{"compound": "Ca1 Co1 F6", "space_group": "R3̄, No. 148", "system": "element: Li", "method": "r2SCAN+U", "mean potential for lithium intercalation [V]": 5.88, "interstitial lithium storage capacity [mAh/g]": 122}
{"compound": "VF4", "space_group": "P21/c", "system": "element: Li", "method": "r2SCAN+U", "mean potential for lithium intercalation [V]": 4.32, "interstitial lithium storage capacity [mAh/g]": 200}